Computed values

* interstitial hydrogen near the interface of amorphous Al2O3 on (-201) β-Ga2O3, 4.7 Å into the amorphous Al2O3 from interface 1, bonded to 1 O at charge +1, bonded to 2 Al at charge -1: DFT-HSE06 (remark: one site in one model; this method missed its lab check) isotropic 1H hyperfine parameter at the most spin-polarized atom in charge state 0 1305.4 MHz
* Si on Ga's site with added H near the interface of pseudomorphic Al0.25Ga0.75N on GaN(0001), 3.6 Å into the GaN from interface 1, the Ga face, (0001), of GaN against Al0.25Ga0.75N: DFT-HSE06 (remark: one site in one model; the passivant doesn't stay bonded at the defect; this method missed its lab check) isotropic 1H hyperfine parameter at the most spin-polarized atom in charge state +1 1179.1 MHz